DFT results

formula & space group & functional & energy at which direct absorption first reaches 1 per micrometre [eV] & theoretical optical absorption onset relative to E$_g$ [eV] & energy at which direct absorption first reaches 10 per micrometre [eV] & α at 589 nm (direct transitions only) [per μm] & maximum theoretical PV efficiency for a 0.5-micrometer-thick absorber (direct absorption only) [%] \\
\hline
Zn2SeS & P-4m2 & r2SCAN shifted to the HSE06 gap & 2.81 & 0.05 & 4.14 & 0.00 & 6.8 \\
C$_{12}$H$_8$CdCl$_2$N$_2$ & C2/c, no. 15 & r2SCAN+rVV10 shifted to the HSE06 gap & 3.62 & 0.09 & 3.82 & 0.00 & 0.9 \\